First-principles data

rev-vdW-DF2 with HSE06 band edges predicts that Ni$_\text{i}$ in SeZn (with the pure elements as reservoirs) (remark: a lower state may be missing; not checked against measurements) has a defect formation energy at mid-gap of 1.94 eV and a defect charge state q (E$_{F}$ at midgap) of 0.00 e. r2SCAN with HSE06 band edges gives interstitial C in CuAu-ordered GaAlAs2 (space group P-4m2) (an ordered alloy, with the pure elements as reservoirs) (remark: a lower state may be missing; not checked against measurements) a defect formation energy at mid-gap of 4.37 eV and a defect charge state q (E$_{F}$ at midgap) of 0.00 e.